r2SCAN+rVV10 run on amorphous SiO₂ with 4.1 OH/nm², trimethoxy(propyl)silane adsorbed, cell footprint 1.45 nm² (remark: one patch of a glass that a learned potential made; the slab has a lower form) finished: adsorption-induced dipole moment per cell, positive if its positive end points away from the surface = 0.23 e Å, zero-point correction to the adsorption energy, ΔE_ZPE = 0.09 eV, harmonic ΔS of adsorption at 250 °C and 1 bar = -239 J/(mol K)